DFT results

Crystal & Space group & System & Method & EA [eV] \\
\hline
La2YLuO6 & Cm & (010) surface, 3.8 Å film & PBE & 1.67 \\
In₂Ga₂AlP₅(112̄0) & R3m & 7.9 Å slab & r2SCAN & 3.99 \\